DFT results

LDA predicts that a substitutional Mo impurity at the Si site (site 1 of 3) in 6H-SiC (No. 186) (doped with 16.7% molybdenum) has a theoretical E_gap (HOMO-LUMO) of 0.000 eV. PBEsol predicts that a neutral Se vacancy (site 7 of 7) in Pb7Bi4Se13 (P-1) (48-atom cell) has a theoretical E_gap (HOMO-LUMO) of 0.070 eV. WC gives a substitutional C impurity at the O site (6-fold site) in ZrBaO3 (No. 140) (doped with 4.17% carbon) a theoretical E_gap (HOMO-LUMO) of 0.596 eV. DD-r2SCANH gives a substitutional Cr impurity at the Si site in beta-Si3N4 (No. 176) (1 in every 12 substituted) a theoretical E_gap (HOMO-LUMO) of 3.527 eV, a net magnetic moment of the simulation cell (spin only) of 2 Bohr magnetons and a largest single-site spin moment (m_max) of 1.975 Bohr magnetons. HSE06 predicts that neutral antisite Zn on the Cr sublattice in CrZnScO4 (No. 74) (calculated in a cell of 28 atoms) has a theoretical E_gap (HOMO-LUMO) of 1.357 eV, a net magnetic moment of the simulation cell (spin only) of 2 Bohr magnetons and a largest single-site spin moment (m_max) of 2.610 Bohr magnetons. GFN1-xTB (tight binding) predicts that a substitutional In impurity at the Sn site in SnGe9Si2 (No. 115) (1 in every 4 substituted) has a theoretical E_gap (HOMO-LUMO) of 0.000 eV. LDA predicts that a substitutional Ti impurity at the Sn site in SnZnCuAgTe4 (No. 82) (1 in every 4 substituted) has a theoretical E_gap (HOMO-LUMO) of 0.000 eV. MGGAC predicts that a substitutional Sn impurity at the As site in CuSrAs (No. 194) (doped with 12.5% tin) has a theoretical E_gap (HOMO-LUMO) of 0.000 eV. r2SCAN gives In substituting for Hg in stannite Cu2HgGeS4 (I-42m) (1 in 4) a theoretical E_gap (HOMO-LUMO) of 0.000 eV. r2SCAN predicts that a substitutional Na impurity at the In site in NbInO4 (No. 13) (1 in every 4 substituted) has a theoretical E_gap (HOMO-LUMO) of 0.000 eV. PBEsol gives ZnCaSb2 (No. 12) a theoretical E_gap (HOMO-LUMO) of 0.000 eV. r2SCAN+SOC predicts that a substitutional Ta impurity at the Cd site in Cd2GeAs4 (No. 62) (1 in every 8 substituted) has a theoretical E_gap (HOMO-LUMO) of 0.000 eV.